First-principles data

bare Ru(0001) versus α-cristobalite SiO2(101) with 4.9 Cl per nm², initial uptake of tricarbonyl(trimethylenemethane)ruthenium with no inhibitor, precursor at 10 Pa | transition-state theory on optB88-vdW//r²SCAN+rVV10 (no better than guessing on published processes) (remark: r2SCAN+rVV10 missed its lab check on sticking probabilities; first steps on ideal surfaces, not a film's selectivity; this approach missed its lab check on selectivity; uptake on Ru(0001) may be too high) | log10 of the uptake rate on Ru(0001) over that on chlorinated cristobalite (150 °C): 17.6 | log10 of the uptake rate on Ru(0001) over that on chlorinated cristobalite (250 °C): 14.8 | log10 of the uptake rate on Ru(0001) over that on chlorinated cristobalite (350 °C): 12.9